Simulation summary

Task: estimate the LAK on r²SCAN geometries result for Mo-substituted ZnO (P63mc, Zn-site dopant fraction 2.78%, dopant concentration 1.2×10²¹ cm⁻³) (periodic array of neutral dopants, at the undoped r2SCAN lattice, site symmetry 3m, no spin-orbit coupling) (remark: not checked against measurements).
Answer: mean energy of the lowest majority-spin Mo d level in the conduction band (above the valence band edge) 3.16 eV, bottom of the lowest majority-spin Mo d level in the conduction band (above the valence band edge) 2.98 eV, top of the lowest majority-spin Mo d level in the conduction band (above the valence band edge) 3.34 eV, filling of the lowest majority-spin Mo d level in the conduction band 4.0 % and share on Mo of the lowest majority-spin Mo d level in the conduction band 56 %

Task: estimate the r²SCAN+rVV10//rev-vdW-DF2 result for the H-transfer step from adsorbed CHNH to the Mo(111) surface, CHNH* → CNH* + H* (remark: not checked against measurements).
Answer: reaction energy (each species adsorbed separately) -0.46 eV

Task: estimate the PBE0-D3(BJ) on r²SCAN+rVV10 geometries result for the reaction Hf-O + H2 → Hf-H + H-O of one molecule with one Hf-O bond in amorphous phase of HfSiO4 (at one 2.24 Å bond picked as typical, with the attacked Hf bonded to 6 O, and the leaving O to 1 Si and 2 Hf at angles of 104° and 127° to the bond) (remark: barely checked against measurements; a learned potential made the glass; probably about 0.2 eV too low, to judge by coupled cluster on molecules; the search is unsure in glasses with a metal; the attacked bond doesn't fully break).
Answer: transition-state energy (relative to the free gas and the empty glass) 2.00 eV and activation barrier (from the molecule's lowest state beside the bond) 2.10 eV

Task: estimate the HSE06//r²SCAN+rVV10 result for the reaction O(surface) + 2 HF(g) → 2 F(surface) + H2O(g) on fluorinated wurtzite ZnO(0001) (5.6 bridging F/nm²) after substitution of 5.5 O/nm² by 2 F each (1.08 nm² cell) (remark: not checked against measurements; the polar slab has an unscreened field).
Answer: mean reaction energy (from zero up to this coverage) -1.54 eV and mean reaction energy (from 3.7 per nm² up to this coverage) -1.53 eV

Task: estimate the PBEsol on HSE06 geometries result for the Fe_i-H_i complex in Si (charge +1, spin 1, about Cs symmetry, nucleus: Si with 4 Si at 2.34 to 2.36 Å and 1 H at 2.41 Å, 4.63 Å from the atom with the most spin).
Answer: net spin on the atom (in its Voronoi cell) -0.002 electrons

Q: What does r²SCAN + defect scattering theory give for Si_Al in Mo3Al (#223) (remark: not checked against measurements)?
A: The residual resistivity in the dilute limit is 1.18 μΩ cm per at.%.

Task: estimate the harmonic transition-state theory on r²SCAN+rVV10//rev-vdW-DF2 result for acac_ad + NH3_ad → Hacac_ad + NH2_ad on the (211) surface of Rh (Hacac: acetylacetone (enol), acac: acetylacetonate) (remark: the same calculation in rev-vdW-DF2 missed its lab check on barriers; the slab's lower magnetic state isn't used).
Answer: log10 of the backward rate constant in s⁻¹ (300 °C, per site at unit coverages) 4.6

Task: estimate the r²SCAN result for the P-4m2 phase of Si3Ge with tellurium substituted for 2.08% of its silicon atoms (7.5×10²⁰ dopants per cm³) (ordered alloy, periodic array of neutral dopants, site beside 2 Si and 2 Ge, at the undoped r2SCAN lattice, site symmetry mm2) (remark: not checked against measurements; another form is close in energy, and other methods may prefer it).
Answer: change from spin-orbit coupling in the Fermi level's depth in the band (undoped host with as many electrons in rigid bands) 0.000 eV

Task: estimate the ωB97M(2)//PBE0-D3(BJ) result for the gas-phase reaction [FeCl2]2 → 2 FeCl2 (remark: a ground state's spin is unsure).
Answer: dissociation enthalpy at 298 K 147.5 kJ/mol

Task: estimate the ωB97M-V//ωB97X-D3(BJ) result for gaseous C2H2 (name: acetylene).
Answer: vertical ionization energy 11.30 eV and adiabatic ionization energy 11.16 eV

Q: What does transition-state theory on r²SCAN+rVV10 give for the reaction Si-N + HF → Si-F + H-N of one molecule with one Si-N bond in hydrogenated amorphous silicon carbonitride (SiCN:H) with 21% H (modelled as Si46N32C26H28) (at one 1.79 Å bond picked as typical, with the attacked Si bonded to 3 N and 1 C, and the leaving N to 3 Si at angles of 116° and 120° to the bond) (remark: not checked against measurements; the glass is a bond-switching model; this glass's gap and easiest reactions may be those of defects; may be several orders of magnitude too high; the attacked bond doesn't fully break; a higher saddle may lie on the way; no tunnelling or back reaction)?
A: The log10 of the rate constant in s⁻¹ (once the molecule is beside the bond, 25 °C) is -13.4 and the log10 of the rate per bond in s⁻¹ (in equilibrium with the gas at 1 bar, 25 °C) is -13.4.

Task: estimate the r²SCAN-D4/SMD//B3LYP-D4 result for the aqueous cleavage of the Si-Sb bond of SiH2(OH)-SbH2 (a cluster model of antimony-doped silicon) by OH⁻ (3 further explicit waters, etchant at 1 mol/L, associative path) (remark: this method missed its lab check; in ωB97M-V/SMD it lies below a neighboring minimum, so is no barrier from that side).
Answer: Gibbs energy of the second transition state relative to the separated reactants (Si-Sb breaks, 25 °C) 3.8 kJ/mol

Task: estimate the GGA-PBEsol result for h-BN-like Al0.67Sc0.33N with 16.7% Y substitution on the cation sublattice, layers constrained to be planar (stress-free, one quasi-random Al24Sc16Y8N48 cell) (remark: the same calculation in HSE06 missed its lab check).
Answer: calculated band gap (counting any defect levels) 0.99 eV

Q: What does transition-state theory on optB88-vdW//r²SCAN+rVV10 give for the reaction O-[C6H15Si]* + Ru(EtCp)2 → O-Ru(EtCp)* + [C6H15Si]EtCp (Ru(EtCp)2 = bis(ethylcyclopentadienyl)ruthenium) at a full inhibitor layer of butyl(dimethylamino)dimethylsilane (bound by SiMe2(nBu)(NMe2) + H* → SiC6H15* + C2H7N; 2.1 per nm²), less one molecule per cell, on amorphous SiO2 with 4.1 OH per nm² (1.45 nm² cell, gas at 10 Pa) (remark: not checked against measurements; a higher saddle may lie on the way; from a constrained structure, not a true saddle; one patch of a glass that a learned potential made; the slab has a lower form; with estimated vibrations)?
A: The log10 of the net rate per site in s⁻¹, ignoring competing reactions (150 °C) is -37.0, the log10 of the net rate per site in s⁻¹, ignoring competing reactions (250 °C) is -28.9 and the log10 of the net rate per site in s⁻¹, ignoring competing reactions (350 °C) is -24.6.

Task: estimate the r²SCAN with HSE06 band edges result for Ag on Si's site in alpha-Si3N4 (P31c) (on the 6c site with 4 N neighbours at a mean 1.74 Å, in the growth that favours it most, with chemical potentials relative to the elements of 0 eV for Ag and -1.6 eV for Si) (remark: not converged with the cell's size; not checked against measurements).
Answer: formation energy with Fermi level at valence band top (charge +1) 7.94 eV, formation energy with Fermi level at valence band top (charge 0) 8.67 eV, formation energy with Fermi level at valence band top (charge -1) 10.33 eV, formation energy with Fermi level at valence band top (charge -2) 12.81 eV and formation energy with Fermi level in mid gap 6.68 eV

Task: estimate the transition-state theory on rev-vdW-DF2//r²SCAN+rVV10 result for the reaction SiH4(g) → SiH3* + H* (dissociative adsorption; SiH3 goes to the Ge atom and H to the Si atom) at the two atoms of one dimer (bare Si and bare Ge) on otherwise H-terminated Si(001)-(2×1) (2.36 nm² cell) (remark: r2SCAN+rVV10 missed its lab check on barriers).
Answer: log10 of the rate of crossing the barrier in s⁻¹ (from the gas at 1 Torr, per free site, 400 °C) 2.1, log10 of the rate of crossing the barrier in s⁻¹ (from the gas at 1 Torr, per free site, 600 °C) 2.4, log10 of the rate of crossing the barrier in s⁻¹ (from the gas at 1 Torr, per free site, 800 °C) 2.6, log10 of the rate of crossing the barrier in s⁻¹ (from the gas at 1 Torr, per free site, 1000 °C) 2.8, log10 of the rate constant of crossing the barrier in s⁻¹ (from the adsorbed state, 400 °C) 9.4 and log10 of the rate constant of crossing the barrier in s⁻¹ (from the adsorbed state, 600 °C) 10.1

Q: What does LAK on r²SCAN geometries give for an In atom (neighbours O at 2.11, 2.14, 2.14, 2.20 and 2.22 Å; nearest metal Zn at 2.99 Å; 5.42 Å from the defect) at an O vacancy (charge +1; the missing O was bonded to 1 In, 1 Ga and 2 Zn; nearest metals Zn at 1.9 Å, Ga at 2.0 Å, In at 2.5 Å, Zn at 2.9 Å and Ga at 3.7 Å) in melt-quenched amorphous InGaZnO4 (quench rate 3 K/ps) (remark: a learned potential made the glass; this form is never the stable one in HSE06)?
A: The net s spin on the atom (in its PAW sphere) is 0.003 electrons, the net p spin on the atom (in its PAW sphere) is 0.001 electrons and the net d spin on the atom (in its PAW sphere) is 0.001 electrons.

Task: estimate the HSE06-D3(BJ)//r²SCAN+rVV10 result for the reaction O-H* + O-Hf(C5H5)(NMe2)2* → (O)2Hf(C5H5)(NMe2)* + HNMe2 (later ligand exchange; following O-H* + HfCp(NMe2)3 → O-Hf(C5H5)(NMe2)2* + HNMe2; the grafted Hf is bonded to two O and one OH of the surface) on hydroxylated monoclinic-phase ZrO2 (001), bridging OH site density 7.5 per nm² (1.07 nm² cell) (remark: r2SCAN+rVV10 missed its lab check on barriers).
Answer: activation barrier 0.46 eV, reverse barrier (from the adsorbed products) 0.48 eV and overall barrier (largest rise from any state to a later one, desorption included) 0.87 eV

Task: estimate the B2GP-PLYP-D3(BJ)//ωB97X-D3(BJ) result for the gas-phase dissociative electron attachment e⁻ + HfBr(NMe2)2 → Hf(NMe2)2 + Br⁻ (remark: not checked against measurements).
Answer: thermochemical threshold energy at 0 K 1.35 eV

Task: estimate the r²SCAN-D4//PBE0-D3(BJ) result for the gas-phase reaction Zn(OiPr)2 + NH3 → Zn(NH2)(OiPr) + iPrOH (remark: not checked against measurements; the saddle lies below the separated products; the reactants first form a complex; the barrier from the reactants' complex may be much higher).
Answer: activation enthalpy at 298 K (one step, from separated reactants) -8.7 kJ/mol

Task: estimate the ωB97M-V//ωB97X-D3(BJ) result for gaseous OsI⁻ (anion of: osmium monoiodide).
Answer: ground-state spin multiplicity 5

Q: What does r²SCAN with HSE06 band edges give for Mn on Al's site in zinc-blende AlAs (F-43m) (in the growth that favours it most, with chemical potentials relative to the elements of -0.51 eV for Mn and -0.73 eV for Al) (remark: a lower state may be missing; the defect may not keep this charge in a larger cell; not checked against measurements)?
A: The formation energy with Fermi level at valence band top (charge +2) is 1.48 eV.

Task: estimate the r²SCAN result for polar orthorhombic (Pca21) HfO2 with Gd on 6.25% of the cation sites and compensating vacancies on 1.56% of the O sites ((001) film at +2% biaxial strain, one quasi-random Hf30Gd2O63 cell, single domain, axis 1 the long one and 3 along the polarization as counted from fluorite) (remark: not checked against measurements).
Answer: piezoelectric constant e33 -2.12 C/m², piezoelectric constant e31 -3.60 C/m², piezoelectric constant e32 -2.01 C/m², piezoelectric constant e15 -0.72 C/m² and piezoelectric constant e24 0.32 C/m²

Task: estimate the HSE result for Br_O in c-In2O3 (with the pure elements as reservoirs) (remark: not checked against measurements).
Answer: formation energy with Fermi level in mid gap 2.68 eV, most stable charge with Fermi level in mid gap 1 e and formation energy with Fermi level at valence band top (charge +1) 1.38 eV

Task: estimate the PBEsol on r²SCAN+rVV10 geometries result for perovskite-phase SrTiO3 ((110) film clamped to the lattice of SrVO3, space group Imm2, pseudocubic axes a ≤ b) (remark: this method missed its lab check).
Answer: optical permittivity along a 6.32, optical permittivity along b 6.32 and optical permittivity along c 6.32

Task: estimate the ωB97M-V//ωB97X-D3(BJ) result for gaseous SiCl2(OtBu) (name: (tert-butoxo)dichlorosilicon).
Answer: change in the cation's energy on relaxing from the neutral's geometry -1.39 eV and change in the anion's energy on relaxing from the neutral's geometry -1.15 eV

Task: estimate the rev-vdW-DF2//r²SCAN+rVV10 result for the reaction OH* + ethanedithiol → C2H5S2* + H2O (ethanedithiol = 1,2-ethanedithiol) on amorphous HfO2 surface with an OH density of 6.7 nm⁻² (1.19 nm² cell) (remark: r2SCAN+rVV10 missed its lab check on barriers; a lower path may exist; one patch of a glass that a learned potential made).
Answer: activation barrier (from the adsorbed state) 0.53 eV and transition-state energy (relative to the separated reactants) -0.55 eV

Q: What does HSE06 on r²SCAN geometries give for a Ga atom (bonded to 4 O at 1.84 to 1.96 Å) in amorphous multicomponent oxide with In, Ga and Zn cations in a mole ratio of 4:2:3 (defect-free, quenched sample 5) (remark: such values missed their lab check; a learned potential made the glass)?
A: The quadrupole coupling C_Q of ⁷¹Ga is 14.8 MHz.

Task: estimate the r²SCAN result for Au on Ga's site in β-Ga2O3 (C2/m) (on the 4i site with 6 O neighbours at a mean 2.00 Å).
Answer: distance from the Au atom to its nearest neighbour, O (charge +2) 1.99 Å, displacement of the Au atom from the lattice site (charge +2) 0.08 Å, distance from the Au atom to its nearest neighbour, O (charge +1) 2.00 Å, displacement of the Au atom from the lattice site (charge +1) 0.06 Å, distance from the Au atom to its nearest neighbour, O (charge -1) 2.09 Å and displacement of the Au atom from the lattice site (charge -1) 0.05 Å

Q: What does ωB97M-V//ωB97X-D3(BJ) give for the reaction SiH2(PH3)⁺(g) → SiH(PH3)⁺(g) + H(g) (remark: not checked against measurements)?
A: The dissociation energy at 0 K is 2.52 eV.

Q: What does RPBE give for Cl at a substitutional site in Ir (Fm-3m) (remark: not checked against measurements; may not be converged with the cell's size)?
A: The formation energy relative to that of Cl's most stable site is 0.00 eV.

Task: estimate the r²SCAN ΔSCF result for a Ga atom (neighbours O at 1.81, 1.84, 1.85 and 1.90 Å; nearest metal Zn at 2.84 Å) in amorphous multicomponent oxide with In, Ga and Zn cations in a mole ratio of 1:1:2 (defect-free, quenched sample 3) (remark: not checked against measurements; a learned potential made the glass).
Answer: core-level Ga 2p binding-energy shift (relative to its element's mean in the defect-free film) 0.34 eV